r2SCAN gives CoPd4Pt in C2/m a ΔHf of 0.0 eV/atom.

r2SCAN predicts that Na2MnGaS4 (sodium manganese gallium sulfide) in I-4 has a ΔHf of -1.1 eV/atom.